Simulation summary

compound, symmetry, case, method, mean distance to the closest neighbouring atom [angstrom], slab thickness between the outermost nuclei [angstrom], smallest interatomic separation [angstrom]
ZrMoN2, P-6m2, "(11-20) surface, 7.3 Å film", GGA-PBEsol, 2.100, 6.096, 1.985
FeCo3, C2/c, "(001) surface, 8.1 Å film", GGA-PBEsol, 2.411, 6.134, 2.396